La3In–CdS (0001) interface by r2SCAN with HSE06 band edges (remark: this method failed its lab check) → barrier height Φ_Bn -0.42 eV, barrier height Φ_Bp 2.59 eV
Yb3Si5–BeTe (110) interface by r2SCAN with HSE06 band edges (remark: this method failed a lab check: a barrier's change between two contacts on one III–V crystal; this method failed a lab check: a barrier's change between two nitrides or other such compounds on Si or Ge) → barrier height Φ_Bn 1.94 eV, barrier height Φ_Bp 0.47 eV
RuAl (110)/rutile-type MgF2 (101) stack by r2SCAN+rVV10 with HSE06 band edges → barrier height Φ_Bn 3.06 eV
tetragonal Sn (101)/inverse perovskite K3AuO (110) stack by r2SCAN+rVV10 with HSE06 band edges (remark: this method failed a lab check: a barrier's change between two metals on one substrate) → barrier height Φ_Bn 0.04 eV, barrier height Φ_Bp 1.37 eV
V3Si–Si (001) interface, with interfacial Se by r2SCAN with HSE06 band edges (remark: this method failed its lab check) → barrier height Φ_Bn 0.43 eV, barrier height Φ_Bp 0.69 eV
YGe on Si(001) by r2SCAN with HSE06 band edges → barrier height Φ_Bn 0.28 eV, barrier height Φ_Bp 0.84 eV
Sc5Si3–InP (001) interface by r2SCAN with HSE06 band edges (remark: this method failed its lab check) → barrier height Φ_Bn 0.22 eV, barrier height Φ_Bp 1.12 eV
amorphous Al0.6Lu0.4O1.5 on GaSb by r2SCAN with hybrid band edges (remark: a learned potential made the glass; this method failed its lab check) → electron tunneling barrier 2.357 eV, hole tunneling barrier 3.603 eV
TiSi2 (010) [Cmcm]/cubic VFeSb (100) stack by r2SCAN+rVV10 with HSE06 band edges (remark: this method failed a lab check: a barrier's change between two metals on one substrate) → barrier height Φ_Bn 0.46 eV, barrier height Φ_Bp 0.98 eV
hexagonal SrAg5 (0001)/cubic GaAs (110) stack by r2SCAN+rVV10 with HSE06 band edges (remark: this method failed a lab check: a barrier's change between two metals on one substrate) → barrier height Φ_Bn 0.83 eV, barrier height Φ_Bp 0.48 eV
LaPt2–InGaP2 (110) interface by r2SCAN with HSE06 band edges (remark: this method failed its lab check) → barrier height Φ_Bn 0.79 eV, barrier height Φ_Bp 0.94 eV
Fe3Si–β-Ga2O3 (100) interface by r2SCAN with HSE06 band edges (remark: this method failed its lab check) → barrier height Φ_Bn 0.28 eV, barrier height Φ_Bp 3.90 eV
interface between amorphous B2O3 and 4H-SiC by r2SCAN with hybrid band edges (remark: a learned potential made the glass; this method failed a lab check: barrier for electrons) → electron tunneling barrier 3.638 eV
Gd3Si5 on ZnTe(110) by r2SCAN with HSE06 band edges (remark: this method failed a lab check: a barrier's change between two contacts on one III–V crystal; this method failed a lab check: a barrier's change between two nitrides or other such compounds on Si or Ge; 4f levels left out) → barrier height Φ_Bn 1.19 eV, barrier height Φ_Bp 0.77 eV
hexagonal NbSe2 (0001)/hexagonal WS2 (0001) stack by r2SCAN+rVV10 with HSE06 band edges (remark: this method failed a lab check: a barrier's change between two metals on one substrate) → barrier height Φ_Bn 1.36 eV, barrier height Φ_Bp 0.14 eV
TiNi–InGaP2 (110) interface by r2SCAN with HSE06 band edges (remark: this method failed its lab check) → barrier height Φ_Bn 0.57 eV, barrier height Φ_Bp 1.16 eV